Simulation summary

ZrNbSi2 [Pmmm] was studied in PBEsol, where its ΔEf equals -0.50 eV/atom.
Ta5WN6 [P-31m] was studied in PBEsol (remark: doubtful: it includes the strain energy of another functional's geometry), where its ΔEf equals -1.03 eV/atom.
Within PBE, Co3IrCr3C7 [Cmcm] is found to have a ΔEf of 0.60 eV/atom.
Within PBE, CaMg4Ta [P-6m2] is found to have a ΔEf of 0.28 eV/atom.
Within SevenNet-l3i5 (machine-learned potential), CuMnSb [I-4m2] is found to have a ΔEf of 0.06 eV/atom.
In experiments on AlCl3 (hexagonal), the formation enthalpy is -704.2 kJ/mol (298 K). Within PET-MAD-S 1.6 (machine-learned potential), AlCl3 [Cmcm] is found to have a ΔEf of -1.63 eV/atom.
FeC2N2Te2 [C2/m] was studied in r2SCAN+rVV10 (remark: doubtful: it includes the strain energy of another functional's geometry), where its ΔEf equals 0.32 eV/atom.
Within WC, GeSb2Se2Te2 [I-4m2] is found to have a ΔEf of -0.05 eV/atom.